When vanadium on the silicon sublattice at the C-core 90° Shockley partial dislocation in cubic SiC in F-43m (Burgers vector 1/6⟨112⟩, line along ⟨110⟩, glide plane (111), core structure: glide set, with the double-period reconstruction, one defect per 12.3 Å of line) is calculated with dielectric-dependent r2SCAN hybrid on r2SCAN geometries (remark: the same calculation in r2SCAN missed its lab check in Si), the binding energy to the dislocation (positive if they attract, Fermi level at mid-gap, charge 0 at the core and +1 in the bulk) is 0.92 eV.

We ran HSE06 on a Ni substitutional on Ti (NiTi) in rutile TiO2 in P42/mnm (charge -2, spin 1, about D2h symmetry, nucleus: Ti with 6 O at 1.87 to 2.01 Å, 2.9 Å from the atom with the most spin, mean of 2 alike) and found that its net spin on the atom (in its Voronoi cell) is 0.000 electrons and its net d spin on the atom (in its PAW sphere) is -0.001 electrons.